First-principles data

crystal  space group  case  theory  remark  total-energy difference E − E(ordered Pmn21) [meV atom⁻¹]
monoclinic ordered SnS0.5Se0.5  P2_1/c  -  TPSS  doubtful: it includes the strain energy of another functional's geometry  1.374
tetragonal GaLiS2  P-4m2  -  PET-OMat-S+D3(BJ) (machine-learned potential)  -  -77.65
monoclinic ordered GeS0.5Se0.5  P2_1/m  -  PET-OMat-S (machine-learned potential)  doubtful: it includes the strain energy of another functional's geometry  0.003
triclinic ordered Mg0.5Zn0.5O  P1  Cm order with 58% unlike pairs  GGA-PBE  -  -1.184
W2S3Se  Pmm2  -  GFN1-xTB (tight binding)  -  1.306
orthorhombic ordered Mg0.25Zn0.75O  Pmc2_1  Pmc21 order with 42% unlike pairs  SevenNet-0 (machine-learned potential)  -  0.190
orthorhombic ordered In0.5Ga0.5P  Amm2  -  GGA-PBE  -  9.085